Calculated properties

Crystal; Space group; Case; Method; Remark; Result
a-ScO0.91N0.39/Ge heterojunction; -; -; DFT-r2SCAN; "a learned potential made the glass; this method failed its lab check"; "insulator density 3.646 g cm⁻³; high-frequency dielectric constant of the insulator 5.119"
monoclinic HfO2; -; niobium-oxygen pair (Nb_Hf–O_i); PBE0; Nb_Hf–O_i(+1) is lower with its parts further apart; (−1/+1) defect level above the top of the valence band 2.47 eV
Sr3CaO4; Cmmm; V on Ca's site, in the growth that favours it most; r2SCAN with HSE06 band edges; -; energy of defect formation with the Fermi level at the gap centre 0.43 eV
GaIrSe3; Pnma, #62; -; DFT-r2SCAN; -; "main component Vzz of the EFG tensor at Ir 8.52 ×10²¹ V/m²; electric field gradient asymmetry η at the iridium nucleus 0.24; Ir quadrupolar coupling magnitude 168 MHz; highest NQR transition frequency for Ir 84.8 MHz"
Fr2PdF5; P4/mmm, #123; -; r2SCAN shifted to the HSE06 gap; -; Abbe coefficient 4.3
cubic GaSb(110) covered by trigonal SrMg2Bi2(0001); -; -; r2SCAN+rVV10 with HSE06 band edges; this method missed its lab check; hole barrier from SrMg2Bi2 into GaSb 0.20 eV
Ba6RhP2; C2/m; -; r2SCAN+rVV10; -; atomic volume 46.8 Å³ per atom
YAuSnSe3; Pnma, #62; -; r2SCAN+rVV10; -; "main component Vzz of the EFG tensor at Au -33.9 ×10²¹ V/m²; electric field gradient asymmetry η at the gold nucleus 0.29; Au quadrupolar coupling magnitude 449 MHz; highest NQR transition frequency for Au 227 MHz"
Sc8Cu2Au; C2/m, #12; -; DFT-r2SCAN; -; "electric field gradient asymmetry η at the copper nucleus 0.84; main component Vzz of the EFG tensor at Au 10.0 ×10²¹ V/m²; electric field gradient asymmetry η at the gold nucleus 0.50"
Cu2CrSe4; I-42m, #121; -; r2SCAN+rVV10; -; "rms vibrational amplitude of copper in the c direction at 298 K 0.143 Å; r.m.s. amplitude of thermal vibration of Cu transverse to the c-axis at T = 298 K 0.109 Å; rms vibrational amplitude of chromium in the c direction at 298 K 0.102 Å; r.m.s. amplitude of thermal vibration of Cr transverse to the c-axis at T = 298 K 0.084 Å; rms vibrational amplitude of selenium in the c direction at 298 K 0.124 Å; r.m.s. amplitude of thermal vibration of Se transverse to the c-axis at T = 298 K 0.111 Å"
AgZnIrF6; P-31c, #163; -; DFT-r2SCAN; -; "main component Vzz of the EFG tensor at Ir -4.20 ×10²¹ V/m²; electric field gradient asymmetry η at the iridium nucleus 0.00; Ir quadrupolar coupling magnitude 82.8 MHz; highest NQR transition frequency for Ir 41.4 MHz"
FeNi12Pt3; P4/mmm; -; r2SCAN + SOC; -; "magnetocrystalline anisotropy coefficient -0.32 MJ/m³; magneto-crystalline anisotropy energy E_MCA -0.029 meV per magnetic atom"